DFT results

formula	space group	case	theory	remark	result
ZrO2	Pca21	Pd on Zr's site	DD-RSH-CAM	-	nearest-neighbour Pd–O distance, charge state -1 2.02 Å; distance of the Pd atom from the lattice site, charge -1 0.29 Å; nearest-neighbour Pd–O distance, charge state -2 2.17 Å; distance of the Pd atom from the lattice site, charge -2 0.24 Å; nearest-neighbour Pd–O distance, charge state -3 2.14 Å; distance of the Pd atom from the lattice site, charge -3 0.35 Å
EtCpH adsorbed on Co/Si-terminated CoSi2(110)	-	EtCpH: 1-ethylcyclopentadiene	rev-vdW-DF2	this method missed its lab check on binding energies	harmonic-oscillator adsorption free energy at 10 Pa, 200 °C -0.06 eV; harmonic-oscillator adsorption free energy at 10 Pa, 300 °C 0.26 eV; harmonic-oscillator adsorption free energy at 10 Pa, 400 °C 0.59 eV
amorphous Ga-Zn oxide (Ga:Zn = 5:1)	-	O atom (bonded to 3 Ga; to 4 Ga without the defect; 2.27 Å from the defect) at an O vacancy holding one H (charge +1; as H on metal; the missing O was bonded to 3 Ga; nearest metals Ga at 2.0 Å, Ga at 2.4 Å, Ga at 2.5 Å, Ga at 3.1 Å and Zn at 3.5 Å)	DFT (r2SCAN)	not checked against measurements; a learned potential made the glass; without the cell's charged background, about 0.2 eV higher per unit of positive charge; with the core hole its sign may differ	initial-state chemical shift of the O 1s binding energy from its mean in the defect-free film 0.18 eV; ΔE<sub>B</sub>(O 1s, initial state) with respect to the same site in the defect-free cell -0.09 eV
Si	-	C<sub>i</sub>–S<sub>Si</sub>, spin magnetic moments of 1 and 0 μB in charge states +1 and 0, respectively	DD-r2SCAN	the same atoms are lower as another defect	mass-weighted structural difference ΔQ = (Σ m<sub>i</sub> ΔR_i²)^½ between charge states +1 and 0 0.94 amu^½ Å; ΔR<sub>max</sub> between charge states +1 and 0 0.07 Å
beta-Si<sub>3</sub>N<sub>4</sub>	P6<sub>3</sub>/m	O<sub>N</sub>–C<sub>Si</sub>, charge -1, C1 symmetry, local vibrational mode: the 2nd highest of 2, mainly a stretch of Si-C, in a phonon gap	DFT (r2SCAN)	its lab check passed, but had no case like this; may lie within the host's longitudinal optical band	Δω<sub>harm</sub> (¹²C→¹³C at defect C) -4.8 cm⁻¹
clean W(110)	-	pentakis(dimethylamido)tantalum adsorbed on a full inhibitor layer of butanethiol (bound by BuSH → C4H9* + S* + ½ H2; 2.7 per nm²), in-plane cell area 1.48 nm²	rev-vdW-DF2//r2SCAN+rVV10	not checked against measurements	E<sub>ads</sub> of the molecule (negative = bound) -0.82 eV
rutile SnO<sub>2</sub>	-	Nb<sub>Sn</sub>–N<sub>O</sub>, charge 0, atom: Sn with 5 O at 2.05 to 2.08 Å and 1 N at 2.08 Å, 2.1 Å from the defect	HSE06 ΔSCF on r2SCAN geometries	such values missed their lab check, which had only other elements	E<sub>B</sub>(Sn 3d) − E<sub>B</sub>(Sn 3d, perfect crystal) -0.22 eV
hcp Ru Σ7 (21-30)[0001] symmetric tilt GB with Al at the boundary	-	taking the place of ruthenium atoms, 3.28 solute atoms per square nanometre	PBEsol + Landauer transport	the same calculation in r2SCAN missed its lab check on pure metals' clean boundaries; may not be converged	ΔRA relative to the clean boundary 0.186 fΩ m²; Sharvin-corrected specific resistance 0.766 fΩ m²; 1 − T̄ (T̄ = mean electron transmission probability) 52.7 %; conductance per area from the Landauer formula 0.6887 ×10¹⁵ S/m²
amorphous SiO2 with 4.1 OH per nm²	-	reaction O-H* + HfCp2Cl2 → O-Hf(C5H5)2Cl* + HCl (HfCp2Cl2 = dichlorobis(cyclopentadienyl)hafnium) at a full inhibitor layer of (dimethylamino)trimethylsilane (bound by SiMe3(NMe2) + H* → SiC3H9* + C2H7N; 2.8 per nm²), 1.45 nm² cell	rev-vdW-DF2//r2SCAN+rVV10	not checked against measurements; a higher saddle may lie on the way; one patch of a glass that a learned potential made; the slab has a lower form	E<sub>TS</sub> relative to the separated reactants 2.78 eV; E<sub>TS</sub> − E<sub>IS</sub>, with the adsorbed state as initial state (IS) 3.34 eV; shift of the transition-state energy by the inhibitor, inhibited less uninhibited surface, each at its best site 3.07 eV
gas-phase reaction MoO2Br2 + cyclo[CH2SiH2CH2SiH2] → MoO2(CH2SiH2CH2SiH2Br)Br	-	second reactant: a molecular model of a carbosilane ring of two Si; surface modeled: a low-k organosilicate	PW6B95-D3(BJ)//ωB97X-D3(BJ)	not checked against measurements	enthalpy barrier at 298 K with respect to the free reactants on the singlet potential energy surface 108.7 kJ mol⁻¹
AlN (wurtzite), Y content 33.3% of cation sites	-	(0001) film, +3% epitaxial strain, one Al<sub>32</sub>Y<sub>16</sub>N<sub>48</sub> SQS supercell	DFT-LDA	the same calculation in r2SCAN+rVV10 missed its lab check	k_t² 22.8 %
fluorinated wurtzite ZnO(10-10), with 11.9 F per nm²	-	reaction Zn(NH3)* + NH3(g) → Zn(NH3)2* at a top Zn atom (originally bonded to 4 F and 1 O), 1.34 nm² cell	ωB97M-V//r2SCAN+rVV10	not checked against measurements; the surface is metastable, as it has a lower form	energy change on ligand uptake -1.35 eV
Be1 O1	P6<sub>3</sub>mc	I<sub>2</sub> stacking fault on (0001), compressed by 3% perpendicular to the plane, with the work term for that constant stress included	PBEsol on r2SCAN geometries	-	electron potential-energy step across the fault, towards the cation face -0.373 eV
gaseous XeF2	-	name: xenon difluoride	ωB97X-D3(BJ)	-	distance from the xenon centre to a ligand fluorine atom 1.976 Å; fluorine–xenon–fluorine angle 180 degrees
amorphous InGaZnO4 of low density (4.75 g/cm³)	-	Ga atom (neighbours O at 1.84, 1.85 and 1.86 Å; H at 1.59 Å; nearest metal Zn at 2.88 Å; 1.59 Å from the defect) at an O vacancy holding one H (charge -1; as H on metal; the missing O was bonded to 1 In and 2 Ga; nearest metals Ga at 1.6 Å, Ga at 1.8 Å, In at 2.3 Å, Zn at 3.2 Å and Zn at 3.2 Å)	r2SCAN ΔSCF	not checked against measurements; a learned potential made the glass; metals trap two of the electrons, and in HSE06 such forms are almost never as stable as charge +1; without the cell's charged background, about 0.2 eV higher per unit of positive charge	XPS chemical shift ΔE<sub>b</sub> of the Ga 2p level relative to its mean in the defect-free film -0.29 eV
H-transfer step from adsorbed CH<sub>3</sub>CH(CH<sub>2</sub>)OH to the Rh(111) surface, CH<sub>3</sub>CH(CH<sub>2</sub>)OH* → CH<sub>3</sub>C(CH<sub>2</sub>)OH* + H*	-	-	RPBE//rev-vdW-DF2	-	forward activation barrier from the adsorbed reactant 0.75 eV
gas-phase dissociative electron attachment e⁻ + Co(NMe2)2 → Co(NMe2)⁻ + NMe2	-	-	ωB97M-V//ωB97X-D3(BJ)	not checked against measurements	0 K thermochemical threshold energy 1.95 eV
pair of neutral C and Sc atoms in vacuum	-	most stable electronic state found, E = 0 for the dissociated atoms	scalar-relativistic PBE0	not checked against measurements	potential energy of interaction with the atoms 0.35 Å apart 828.0 eV; potential energy of interaction with the atoms 0.4 Å apart 597.1 eV; potential energy of interaction with the atoms 0.45 Å apart 445.3 eV; potential energy of interaction with the atoms 0.5 Å apart 339.1 eV; potential energy of interaction with the atoms 0.6 Å apart 196.5 eV; potential energy of interaction with the atoms 0.7 Å apart 110.1 eV
C<sub>96</sub>H<sub>54</sub> model of a-C:H at 36 at% H	-	one CH4 molecule, at the bottleneck of one simulation cell, centered 1.65 Å from the nearest atom of the unperturbed glass, shortest guest–host contact H···H 1.74 Å	transition-state theory on r2SCAN+rVV10	not checked against measurements; the glass is a bond-switching model; uncertain by an order of magnitude or more; a real film may be far more permeable	common logarithm of that cell's permeation coefficient in mol/(m s Pa) for a dilute gas at 25 °C -53.4; common logarithm of that cell's permeation coefficient in mol/(m s Pa) for a dilute gas at 200 °C -39.4; common logarithm of that cell's permeation coefficient in mol/(m s Pa) for a dilute gas at 400 °C -32.2
gas-phase dissociative electron attachment e⁻ + c-C4F7 → c-C4F6 + F⁻	-	parent molecule: heptafluorocyclobutyl radical	B2GP-PLYP-D3(BJ)//ωB97X-D3(BJ)	not checked against measurements	0 K thermochemical threshold energy -1.18 eV
amorphous Al<sub>2</sub>O<sub>3</sub> on an amorphous InGaZn<sub>4</sub>O<sub>7</sub> substrate	-	Al atom (bonded to 4 O at 1.73 to 1.81 Å; 3.1 Å from the defect's centre; 0.9 Å into the amorphous InGaZn4O7 from the interface) at an O vacancy with added 2 H (charge +4; 1.6 Å into the amorphous Al2O3 from the interface) in a stack	PBEsol ΔSCF on HSE06 geometries	atoms' shifts narrowly missed their lab check; one small model of the interface; includes a wider rearrangement of the stack; atoms move off their sites; the passivant doesn't stay bonded at the defect; the frozen core made Al's shifts 12% off in test molecules	ΔE<sub>B</sub>(Al 2p) relative to the same atom in the defect-free system 0.91 eV; initial-state component of the Al 2p CLS vs. the same atom in the defect-free cell 0.91 eV; screening part of the defect-induced Al 2p core-level shift (same atom, with vs. without the defect) 0.00 eV
Cu2O(100) with 5.6 bridging OH per nm² (a model of copper's native oxide)	-	reaction Hf(OiPr)4 → Hf(OiPr)3* + OiPr* (with further changes of bonds; Hf(OiPr)4 = tetraisopropoxohafnium), 1.43 nm² cell	optB88-vdW//r2SCAN+rVV10	not checked against measurements; other bonds change too	ΔE, separated reactants → adsorbed products, annealed surface -1.71 eV
Ag	Fm-3m	vanadium on the silver sublattice at the γ<sub>us</sub> configuration for (111) slip by 1/6[11-2]	DFT (r2SCAN)	-	Bader charge of V at the site nearest the fault plane 0.94 e; nearest-neighbor distance of V on the site nearest the fault plane 2.824 Å; Bader charge of V far from the fault 0.94 e; distance between V and its closest neighboring atom, far from the fault 2.893 Å; V<sub>rel</sub> (far from the fault) -0.8 Å^3
hydroxylated alpha-Al<sub>2</sub>O<sub>3</sub> (0001) carrying 15.3 × 10¹⁴ bridging OH/cm²	-	band of the Al-O stretch of OH bonded to two Al (one mode per cell) at the reacting site after the step O-H* + MoCl5 → O-MoCl4* + HCl, 1.4 nm² per periodic cell	r2SCAN+rVV10	the product may have lower forms; less sure, as it couples to atoms that were held	relative contribution of the named vibration to the band 60 %